1. non-defective O atom near the SiO₂/Si(110) interface, 0.6 Å into the amorphous SiO2 from interface 2, total charge +1, reaction: H in a bond of the channel → H on the interface's O: r2SCAN (remark: one path at one site in one model; may include a change elsewhere in the stack; only H's modes are counted; not checked against measurements) ZPE(TS) − ZPE(initial state), H isotope -0.082 eV, ZPE correction to the forward barrier (D) -0.058 eV, ZPVE correction to the reverse reaction barrier with H -0.181 eV, ZPE correction to the reverse activation energy (D) -0.128 eV, ZPE correction to the reaction energy (H) 0.099 eV, ZPE correction to the reaction energy (D) 0.070 eV